Calculated properties

We ran r2SCAN with HSE06 band edges + a hydrogenic model with r2SCAN's band mass on boron replacing magnesium (BMg) in orthorhombic ordered Mg0.5Zn0.5O [Pmc2_1] (ordered alloy) (remark: the host's gap may be too narrow; this method missed its lab check) and found that its (+1/0) CTL above the VBM is 3.78 eV and its (+1/0) CTL below the CBM is 0.08 eV. We ran HISS on an oxygen interstitial (O_i) in ferroelectric orthorhombic HfO2 (M_tot = 0 μ_B at q = 0, M_tot = 1 μ_B at q = -1) (remark: one charge is never the lowest (negative U); this method missed its lab check) and found that its (0/−1) CTL above the VBM is 3.57 eV and its (0/−1) CTL below the CBM is 3.40 eV. When palladium at an interstitial site (Pd_i) in ordered Hf0.5Zr0.5O2 [P2_1] (ordered alloy) is calculated with G0W0 from r2SCAN + r2SCAN relaxation energies (remark: a lower state may be missing; less sure for a partly filled d or f shell; a charge may not be stable; the host's gap may be too narrow; not converged with the cell's size; not checked against measurements), the (+3/+2) CTL above the VBM is 1.11 eV, the (−2/−3) CTL above the VBM is 5.22 eV and the (−3/−4) CTL above the VBM is 5.30 eV. When Mg on Zn's site next to N on O's site in InGaZnO4 [P2/m] (with its cations ordered, on the O site with 2 Ga + 2 Zn neighbours at a mean 1.99 Å, net spin 2 μB at charge +3 and 1 μB at charge +2, in a metastable form at charge +3) is calculated with DD-r2SCAN (remark: one charge is never the lowest (negative U); the pair isn't bound at some charges), the (+3/+2) CTL above the VBM is 1.41 eV and the (+3/+2) CTL below the CBM is 2.67 eV. When palladium at an interstitial site (Pd_i) in α-TeO2 [P4_12_12] is calculated with HSE06 hybrid DFT (remark: a lower state may be missing; less sure for a partly filled d or f shell; a charge may not be stable; the host's gap may be too narrow; this method missed its lab check), the (+4/+2) CTL above the VBM is 0.19 eV and the (+4/+2) CTL below the CBM is 4.01 eV. When Ba on Sb's site in orthorhombic Sb2Se3 [Pnma] (on the 4c site with 6 Se neighbours at a mean 2.95 Å) is calculated with HSE06 hybrid DFT (remark: not checked against measurements), the (+1/−1) CTL above the VBM is 0.36 eV and the (+1/−1) CTL below the CBM is 1.08 eV. When S on As's site next to a vacancy of In in CuAu-I ordered InGaAs2 [P-4m2] (an ordered alloy, in its lowest form at each charge) is calculated with HSE06 hybrid DFT (remark: not checked against measurements), the (−1/−2) CTL above the VBM is 0.47 eV, the rate of change with pressure of ET − EV for the (-1/-2) level is 5 meV/GPa and the rate of change with pressure of EC − ET for the (-1/-2) level is 98 meV/GPa. We ran HISS on carbon at an interstitial site adjacent to substitutional platinum (C_i–Pt_Si) in diamond cubic Si [Fd-3m] (total magnetic moment 1 μB for q = +1 and 0 μB for q = 0, metastable configuration at q = +1) (remark: the same atoms are lower as another defect; the spin is unsure; this method missed its lab check) and found that its (+1/0) CTL above the VBM is 0.23 eV and its (+1/0) CTL below the CBM is 1.19 eV.